Task: estimate the HSE06 hybrid DFT result for a Mn dopant on a B site in zinc-blende boron monophosphide (remark: this method missed its lab check on levels).
Answer: zero-phonon transition energy for hole capture by the q = -1 defect 1.61 eV, Franck–Condon relaxation energy on hole trapping by the -1 charge state 0.11 eV, avg. phonon energy (h⁺ capture at q = -1) 82 meV, S (Huang–Rhys, lower bound) for h⁺ capture at q = -1 1.4, classical hole capture barrier (q = -1) 5.03 eV and emission maximum assuming radiative hole capture by a center of charge -1 1.50 eV

Q: What does CCSD(T) with measured sublimation enthalpies give for the reaction Ir(cod)Cp(g) + 1/2 CH3OH(g) → Ir(s) + cod(g) + CpH(g) + 1/2 HCHO(g) (cod: 1,5-cyclooctadiene)?
A: The ΔH_298K for the reaction is 0.89 eV.

Task: estimate the r2SCAN meta-GGA result for interstitial Mo in amorphous Y<sub>2</sub>O<sub>3</sub> (q = 0, average of the lowest-energy sites of the cells) (remark: not checked against measurements; a learned potential made the glass; charge or spin leaves the guest in some cells; the glass settled further in some cells).
Answer: solution energy with respect to elemental bulk Mo 3.53 eV and E<sub>sol</sub> (ref. free Mo atom) -2.09 eV

Task: estimate the RPBE result for diffusion of the interstitial B along the coincidence interface of tetragonal MoSi2(110) with Si-terminated 3C-SiC(111) (matched at 4:9 surface cells, rotated by 0.1°, SiC strained by -2% and -2.3%) (remark: the same calculation in r2SCAN missed its lab check; an idealized interface).
Answer: migration barrier E<sub>m</sub>, [-111] direction 1.65 eV, E<sub>a</sub> for in-plane migration perpendicular to [-111] 1.81 eV, migration barrier along the easiest direction, referenced to bulk -0.15 eV and migration barrier in the easiest direction minus the bulk's, plus the segregation energy -1.55 eV

Q: What does HSE06 hybrid DFT give for an adsorbed F adatom on a free-standing single puckered layer of SnSe (remark: one charge is never the lowest in HSE06 (negative U); such values missed their lab check)?
A: The (+/0) level relative to the valence band maximum is 0.60 eV, the (+/0) level's depth below the conduction band minimum is 1.00 eV, the vacuum-aligned ε(+1/0) is -4.17 eV, the (0/-) level relative to the valence band maximum is 0.36 eV, the (0/-) level's depth below the conduction band minimum is 1.24 eV and the vacuum-aligned ε(0/-1) is -4.41 eV.

Task: estimate the RPBE//rev-vdW-DF2 result for the reaction Cu(hfac)(vtms)* → Cu(hfac)* + vtms* on Cu(111) (hfac: hexafluoroacetylacetonate, vtms: vinyltrimethylsilane, SiC5H12) (remark: this method puts whole depositions too far uphill).
Answer: ΔE<sub>r</sub> (each adsorbed species calculated separately) 0.13 eV

Task: estimate the r2SCAN+rVV10 on rev-vdW-DF2 geometries result for an ordered monolayer of the sulfonic acid C8H18O3S (R-SO3H → RSO3* + H*, R = octyl, H* on a surface anion) on clean (110) facet of RuO<sub>2</sub> (remark: not checked against measurements; r2SCAN+rVV10's magnetism here may be an artefact; a small difference, which magnifies errors; at one density or more, without spin, though the layer may be magnetic).
Answer: grafting energy per additional molecule between grafting densities of 2.55 and 3.40 nm⁻² (negative = favourable) -1.7 eV

Q: What does r2SCAN+rVV10 give for zinc blende ZnO doped with Y on 4.17% of cation sites, charge-compensated by cation vacancies on 2.08% of cation sites (relaxed lattice parameters and positions (zero stress), one Zn<sub>45</sub>Y<sub>2</sub>O<sub>48</sub> SQS, no configurational averaging)?
A: The cell volume divided by the number of cation sites is 23.50 Å³.

Q: What does PBEsol on HSE06 geometries give for a pair made of a La dopant on an Al site and an Y dopant on an Al site in alpha-aluminum(III) oxide (R-3c, rhombohedral) (charge +2, spin 1, about C1 symmetry, nucleus: Al with 5 O at 1.78 to 2.01 Å, 2.28 Å from the atom with the most spin)?
A: The ²⁷Al C<sub>Q</sub> is 7.37 MHz and the atomic spin population (Voronoi partitioning) is -0.002 electrons.

Task: estimate the RPBE//rev-vdW-DF2 result for Al(CH<sub>3</sub>)<sub>2</sub>Cl* on Al–Sc-terminated Al<sub>3</sub>Sc(111) with 3.0 preadsorbed Cp groups per nm² (slab area 2.03 × 10⁻¹⁴ cm² per cell) (remark: the same calculation in rev-vdW-DF2 missed its lab check on clean surfaces; the surface itself rearranges; an adsorbed state may be short-lived; may include a further rebuilding of the surface; the clean surface's cell may differ in width).
Answer: change in adsorption energy relative to the clean surface (positive = weaker binding) 0.96 eV

Task: estimate the HSE06 hybrid DFT result for a Ca dopant on an Al site in monoclinic Al<sub>7</sub>N<sub>8</sub>Sc (Cm, monoclinic) (ordered-alloy cell, site 2a, N coordination number 4, mean distance to these N atoms 1.91 Å, with elemental reference states as the atomic chemical potentials) (remark: not checked against measurements).
Answer: formation energy for E<sub>F</sub> in the middle of the band gap 2.50 eV, preferred defect charge q with the electron chemical potential at mid-gap -1 e, formation energy in the +1 charge state with the Fermi level at the valence band maximum 3.68 eV, formation energy in the 0 charge state with the Fermi level at the valence band maximum 4.13 eV and formation energy in the -1 charge state with the Fermi level at the valence band maximum 5.17 eV

Task: estimate the r2SCAN molecular dynamics result for one impact of a neutral 25 eV Ne atom on Si(100)-(2×1), with one F on each dimer atom (incident along the normal, aimed at a point 0.1 Å from the highest Si atom, on a line that passes 0.59 Å from F 1.5 Å above the top and 0.10 Å from Si at the top, slab at 0 K) (remark: one trajectory, not a mean).
Answer: largest depth attained by Ne along the inward normal from the uppermost host atom (negative above it) -1.51 angstrom, smallest projectile–F internuclear distance during the collision 1.31 angstrom, smallest projectile–Si internuclear distance during the collision 1.92 angstrom, peak recoil kinetic energy of any single Si atom in the slab 7.52 eV and peak recoil kinetic energy of any single F atom in the slab 15.07 eV

Task: estimate the r2SCAN+rVV10 result for a parallel bilayer of H-WTe2 on PtS2 with its upper layer shifted 1/6 of the cell's long diagonal from AbC CaC stacking (sites lettered from the bottom, anions in capitals, strained to a common lattice, AbC AbA is at 1/3) (remark: not checked against measurements).
Answer: energy relative to AbC AbA stacking 46.36 meV per unit cell, vertical separation between the closest atomic planes of neighboring layers 3.674 angstrom and change in electrostatic potential from the bottom vacuum to the top vacuum 197.7 mV

Q: What does PBEsol ΔSCF on r2SCAN+rVV10 geometries give for a Hf atom (in C6H18HfN3; bonded to 3 N, and to 2 Si of the surface) of reacted HfCp(NMe2)3 (split into C6H18HfN3 (on Si and Ti) and C5H5 (on Ti)) on clean C54-TiSi<sub>2</sub>(001) slab (adsorption density 0.64 nm⁻²) (remark: not checked against measurements; the thin slab distorts; the surface is metastable, as it has a lower form; other products may be lower; less sure for a transition metal in a compound)?
A: The core-level Hf 4f7/2 binding-energy shift (relative to Hf bonded to 3 N and 5 C in gaseous HfCp(NMe2)3, after adding the adsorbate-free surface's work function) is -1.66 eV.

Q: What does RPBE//r2SCAN+rVV10 give for the reaction O-Ta(NtBu)(NMe2)2* + NH3 → O-Ta(NtBu)(NH2)(NMe2)* + HNMe2 (co-reactant's ligand exchange; following O-H* + Ta(NtBu)(NMe2)3 → O-Ta(NtBu)(NMe2)2* + HNMe2; the grafted Ta is bonded to one O of the surface) on (101)-oriented alpha-cristobalite SiO<sub>2</sub> with a silanol number of 4.9 OH/nm2 (all single silanols) (simulation box cross-sectional area: 1.63 nm2) (remark: r2SCAN+rVV10 missed its lab check on barriers; a lower path may exist)?
A: The E(TS) − E(adsorbed reactants) is 0.91 eV, the relative energy of the TS (separated reactants = 0) is 0.95 eV, the reverse energy barrier from the product state before desorption is 0.52 eV and the overall energy barrier including desorption (largest rise from any state to a subsequent one) is 0.95 eV.

Q: What does r2SCAN meta-GGA give for an H atom (neighbours Zn at 1.59 Å (which has 3 O), Zn at 1.79 Å (4 O); nearest O at 2.40 and 2.75 Å) at interstitial H (charge -1; as H on metal; nearest metals Zn at 1.6 Å, Zn at 1.8 Å, Ga at 3.1 Å, Ga at 3.1 Å and Zn at 3.3 Å) in amorphous Ga-Zn-O with Ga:Zn = 1:1 (remark: such values missed their lab check, which had only other elements; a learned potential made the glass; usually not the lowest form at this charge)?
A: The ²H quadrupole coupling constant C_Q is 0.062 MHz and the electric-field-gradient (EFG) asymmetry η is 0.47.